First-principles data

At the r2SCAN+rVV10 level, a free-standing (-111) slab of monoclinic (P21/c) ZrO2 with 6 cation layers (bare, doped with 1 Zn for Zr and 1 O vacancy per 44 Å² cell, dopants in the middle layers) (remark: not checked against measurements) shows an energy of solution with wurtzite ZnO as reactant and monoclinic ZrO2 as product of 2.262 eV per Zn and a magnitude of the doping-induced change in the vacuum-level step of 0.40 eV. According to r2SCAN on r2SCAN+rVV10 geometries, a freestanding (001)-oriented Hf0.5Zr0.5O2 thin film 6 cation layers thick, cut from the ferroelectric orthorhombic Pca2_1 phase (polar axis c, Hf and Zr in alternate planes, 1×2 cell, with 2 × (OH⁻ added on the positive face and H⁺ added on the negative face), doped with 1 Zn for Hf and 1 O vacancy per 53 Å² cell, dopants in the middle layers) (remark: not checked against measurements; the doped film is only metastable; includes a rearrangement of a face) has an energy of solution with wurtzite ZnO as reactant and monoclinic HfO2 as product of 1.094 eV per Zn.